{"formula": "ordered Pt2Ge0.5Si0.5", "sg": "#12", "case": "neutral V_Ge center, 24-atom cell", "xc": "PBEsol", "DOS within ~0.4 eV of EF [states/eV per atom]": 0.332}
{"formula": "sudburyite (palladium antimonide)", "sg": "#194", "xc": "LDA", "unit cell dimension a [Å]": 4.064, "c-axis lattice parameter [Å]": 5.533, "experiment": "a = 4.08, c = 5.59 Å (NiAs type (B8))"}
{"formula": "ZrTaC2", "sg": "R-3m", "case": "(10-10) surface, 3.7 Å film", "xc": "PBE", "work function Φ [eV]": 3.2}
{"formula": "NbVO5", "sg": "#62", "case": "Sn_V center, 1 in 4", "xc": "PBEsol", "remark": "doubtful", "substitution energy E_sub [eV]": 6.0}
{"formula": "ThCoGa4", "sg": "Cmcm", "xc": "MACE-MPA-0 (machine-learned potential)", "formation energy per atom [eV/atom]": -0.5}
{"formula": "MgGePb2N4", "sg": "#82", "case": "Ag_Ge center, 1 in 4", "xc": "PBEsol", "unit cell dimension a [Å]": 5.031, "c-axis lattice parameter [Å]": 9.693, "doped-site bond distance d_avg, averaged over the 4 nearest neighbours [Å]": 2.237, "ΔV/V (per-atom volumes) [%]": 0.843}
{"formula": "NbMoSe4", "case": "sheet", "xc": "rev-vdW-DF2", "remark": "doubtful: a reported test of magnetic order or of stability may not show what is said of it", "theoretical band gap [eV]": 0.0}
{"formula": "ordered In0.8Ga0.2As", "sg": "#8", "case": "Cd_In center (site 4 of 4), 1 in 12", "xc": "r²SCAN", "unit cell dimension a [Å]": 7.374, "b-axis length [Å]": 4.262, "c-axis lattice parameter [Å]": 17.54, "doped-site bond distance d_avg, averaged over the 4 nearest neighbours [Å]": 2.624, "ΔV/V (per-atom volumes) [%]": -0.285}
{"formula": "RhGe", "sg": "Pnma", "case": "(100) surface, 5.7 Å film", "xc": "PBE", "work function Φ [eV]": 4.8}
{"formula": "Pb3Se2Te", "sg": "#139", "case": "(110) slab, 6.2 Å film", "xc": "PBE0@PBE", "theoretical band gap [eV]": 2.1}
{"formula": "cubic lanthana", "case": "Lu_La center (site 2 of 2), 1 in 16", "xc": "r²SCAN", "unit cell dimension a [Å]": 11.32, "doped-site bond distance d_avg, averaged over the 6 nearest neighbours [Å]": 2.285, "ΔV/V (per-atom volumes) [%]": -1.665}
{"formula": "brucite MgH2O2", "sg": "#164", "case": "free-standing 2D crystal, 3 layers", "xc": "PBE+D3(BJ)", "electron effective mass m* [m₀]": 0.83}
{"formula": "In3SbPAs", "sg": "#156", "xc": "PBE", "mean atomic volume [Å³ per atom]": 31}
{"formula": "ScCu2AlO4", "sg": "#164", "case": "(11-20) slab, 7.5 Å film", "xc": "LDA", "E_vac − E_CBM [eV]": 2.8}
{"formula": "Ni2AsSb", "sg": "P-6m2", "case": "neutral Ni vacancy, 32-atom cell, from the pure elements", "xc": "PBEsol", "remark": "doubtful: it includes the strain energy of another functional's geometry", "formation energy E_f [eV]": 0.7}
{"formula": "gallium(II) sulfide", "case": "Pb_Ga center in a sheet, 1 in 18", "xc": "PBE", "remark": "doubtful", "E_vac − E_CBM [eV]": 4.4}